DFT results

Ti2Cu (I4/mmm) by r²SCAN, from the optical spectrum => free-carrier plasma energy 3.54 eV
rhombohedral manganese cobalt silicide Mn3CoSi4 (No. 146) by r²SCAN+DMFT at 600 K with a fixed double counting (remark: with mostly assumed scattering) => κe(600 K) from paramagnetic DMFT 6.3 W/m·K
trigonal strontium bismuth oxide SrBi2O6 (No. 162) by perturbation theory (r²SCAN) => high-frequency dielectric constant used as input to AMSET 4.1
zincblende beryllium monosulfide by r2SCAN => atomic volume 14.5 A^3/atom